Simulation summary

We ran PBEsol ΔSCF on r²SCAN+rVV10 geometries on a surface In atom (bonded to 5 O; 3.8 Å below the adsorbate-free surface's top heavy atom) beside the adsorbed product of the step O-H* + O-AlCl2* → (O)2AlCl* + HCl (earlier: AlCl3 monomer binds at O-H and loses Cl as HCl) on amorphous InGaZnO4 surface with OH at an areal density of 6.9 nm⁻² (at a coverage of 0.86/nm²) (remark: its lab check passed, but had no case like this; one small patch, and a learned potential made the glass; the surface is metastable, as it has a lower form; the product may have lower forms) and found that its In 3d5/2 binding energy shift relative to the substrate peak is 0.19 eV.
When a surface In atom (bonded to 5 O, and to O of the adsorbate; 1.4 Å below the adsorbate-free surface's top heavy atom; one of 2 alike) beside reacted HCOOH (split into CHO2 (on In) and H (on O)) on hydroxylated bixbyite In2O3(111), with 3.4 bridging OH per nm² (coverage 0.56 per nm²) is calculated with HSE06 ΔSCF on r²SCAN+rVV10 geometries (remark: other products may be lower), the In 3d5/2 binding energy shift relative to the substrate peak is 0.27 eV.